First-principles data

## YCu₂Ga₂ (P4/nmm), (1 0 0) surface, 4.0-Å-thick slab
DFT (LDA) results
work function: 4.37 eV

## CsKAgSb (Ama2), (1 1 0) surface, 10.2-Å-thick slab
DFT-r2SCAN results
ionization potential: 2.06 eV

## Ruddlesden-Popper Ba₂ZrO₄, Ag_Zr, 1/5 substitution
MS-PBEl results
remark: doubtful: it includes the strain energy of another functional's geometry
substitution energy: 11.21 eV

## Ag₁₄MnAu (P-1)
DFT-r2SCAN results
formation energy: -0.01 eV per atom

## AgIn (P6/mmm)
DFT-HSE06 results
density of states within about 0.2 eV of the Fermi level: 0.326 states/eV per atom

## PdZn₃ (I4/mmm), (1 0 0) surface, 9.2-Å-thick slab
PET-OMat-S (machine-learned potential) results
surface energy: 1.13 J/m²

## SnSSe (Pccm)
DFT (LDA) results
remark: doubtful: it includes the strain energy of another functional's geometry
formation energy: -0.24 eV per atom

## Sc4RuAg3 (P4/mmm), (110) surface, 11.5 Å film
DFT-HSE06 results
work function: 3.65 eV

## K₂AuCoO₄ (Pm)
r2SCAN+rVV10 results
largest spin moment on one atom: 1.622 μB

## InMnF₃ (C2/m)
DFT-PBEsol results
remark: not the ground state; doubtful: it relaxed to a cell whose proportions differ from the given one's by over 8%
hole mass (harmonic mean over directions): 1.857 m_e
largest spin moment on one atom: 4.265 μB

## CrO₂F₂ (P2₁/c), Nb_Cr, 1/8 substitution
MS1 results
net spin moment of the cell: 1.001 μB
largest spin moment on one atom: 0.507 μB

## CsC₂O₂ (C2/m), N_C, 1/16 substitution
DFT (LDA) results
remark: doubtful: it includes the strain energy of another functional's geometry
substitution energy: 1.37 eV

## MgCd₂ZnSe₄ (Pm), V_Se[0] (next to 1 Cd, 1 Mg and 2 Zn), 32 atoms per supercell
HSEsol results
calculated widest gap near the Fermi level: 2.006 eV
calculated gap between filled and empty levels: 2.006 eV

## PdSe₂, film with its surfaces parallel to the (11-20) planes, about 8 Å thick, with platinum in place of the outermost palladium
SOGGA results
work function: 5.01 eV

## SrO₃ (Aea2)
DFT-r2SCAN results
bulk modulus: 66 GPa

## NaCuZr2F11 (P-1)
AK13 results
largest spin moment on one atom: 0.797 μB

## MgAg₅Zn (P4/mmm), V_Ag[0] (12-fold site), supercell size: 28 atoms, reference: pure elements
mBEEF results
remark: doubtful: it includes the strain energy of another functional's geometry
formation energy: 0.80 eV

## TiNi₅Cu₂ (I4/mmm), (1 0 0) surface, 5.4-Å-thick slab
r2SCAN+rVV10 results
surface energy: 2.69 J/m²

## ZnTa2O6 (P42/mnm), Ru substituting for Zn, 1 in 4
DFT-r2SCAN results
substitution energy: 2.49 eV

## PdNiGe (P4/nmm), Cd_Ni, 1/8 substitution
PET-OMat-S (machine-learned potential) results
substitution energy: 2.15 eV

## TiAl3-type Pd₃In, As_In, 1/8 substitution
DFT-HSE06 results
remark: doubtful: it includes the strain energy of another functional's geometry
substitution energy: 0.94 eV

## HfIrGe (P6₃mc)
DFT-HSE06 results
remark: doubtful: it includes the strain energy of another functional's geometry
formation energy: -0.89 eV per atom

## Sn₂Si₅ (P1), Ge_Si (site 7 of 10), 1/20 substitution
DFT-HSE06 results
density of states within about 0.4 eV of the Fermi level: 0.041 states/eV per atom

## In2BNP2 (P3m1), neutral O interstitial, 24-atom cell
DFT-PBEsol results
density of states within about 0.4 eV of the Fermi level: 0.096 states/eV per atom

## Ge2SiC (Pm), neutral Si vacancy (next to 2 Ge and 2 Si), 24-atom cell, from the pure elements
DFT-PBEsol results
formation energy: 1.01 eV

## Pd₃Sn (I4/mmm), (1 0 0) surface, 6.1-Å-thick slab
DFT-PBEsol results
work function: 4.72 eV

## LaPt4Pd (P-6m2), In substituting for Pd, 1 in 6
r2SCAN+SOC results
remark: doubtful: it includes the strain energy of another functional's geometry
substitution energy: -0.10 eV

## HfFe5 (F-43m), Al substituting for Fe (16-fold site), 1 in 20
PET-OMat-S (machine-learned potential) results
substitution energy: -0.89 eV

## keithconnite (Pd₂₀Te₇), Zn_Pd (site 3 of 4), 1/20 substitution
DFT-PBEsol results
substitution energy: 0.03 eV

## SrCa₄O₅ (C2/m), P_O (next to 4 Ca and 2 Sr), 1/15 substitution
DFT-HSE06 results
lattice constant a: 11.62 Å
lattice constant b: 3.485 Å
lattice constant c: 8.651 Å
mean distance from the doped site to its 6 nearest neighbours: 2.698 Å
change in volume per atom: 5.289 %

## Hf3ZrRh2 (P4/mmm), neutral Zr-on-Hf antisite (13-fold site), 24-atom cell, from the pure elements
DFT-HSE06 results
remark: doubtful: it includes the strain energy of another functional's geometry
formation energy: 0.02 eV

## Y₃CoNi₂ (P4/mmm), Co_Y[0] (next to 8 Ni), supercell size: 24 atoms, reference: pure elements
BEEF-vdW results
remark: doubtful: it includes the strain energy of another functional's geometry
formation energy: 1.82 eV